r²SCAN+rVV10 gives Im-3m Nb(110) on R3c LiTaO3(11-20) (remark: this method failed a lab check: work of separation) a work of separation of 2.43 J/m².
r²SCAN+rVV10 gives P63/mcm Hf5Si3(0001) on Fm-3m CaF2(111) (remark: this method failed a lab check: work of separation) a work of separation of 0.91 J/m².
r2SCAN meta-GGA predicts that TiRe on O-terminated diamond(111) has an interface energy of -6.07 J/m².
r²SCAN+rVV10 gives Pt (111)/SnO (001) a spacing of 2.15 Å.